First-principles data

CoAl4 [R-3m] was studied in MEAM (force field) (remark: without LO-TO splitting), where its highest zone-center phonon frequency equals 343 cm-1. Ta₂NbC₂Si [I4mm, tetragonal] was studied in PET-OMat-S (machine-learned potential) (remark: without LO-TO splitting), where its highest zone-center phonon frequency equals 653 cm-1. Within MACE-MPA-0 (machine-learned potential), TaNbCN [Cm, monoclinic] (remark: without LO-TO splitting) is found to have a highest zone-center phonon frequency of 480 cm-1. Within MACE-MPA-0 (machine-learned potential), MgHf₂O₅ [Cmcm, orthorhombic] (remark: without LO-TO splitting) is found to have a highest zone-center phonon frequency of 682 cm-1.